At the rev-vdW-DF2 level, CH₂CHCH₂(ads) → CH₂CHCH(ads) + H(ads) on Si-terminated CoSi₂(111) (remark: the barrier may be too low, as DFT didn't follow the whole path) shows a TS C···H distance (bond cleavage) of 1.62 Å, a modulus of the imaginary harmonic frequency of the transition structure on a rigid slab of 755 cm⁻¹, a total net Bader charge of the adsorbed species in the TS geometry of -0.84 e and a ZPVE correction to the forward barrier height of -0.15 eV.